crystal & case & method & remark & C$_Q$(⁵⁹Co) [MHz] \\
\hline
m-zirconium(IV) oxide & point defect Co$_{Zr}$, charge -2, spin 3/2, about C1 symmetry, nucleus: Co with 6 O at 2.06 to 2.32 Å, part of the defect and with the most spin & r2SCAN on HSE06 geometries & not checked against measurements & 58.9 \\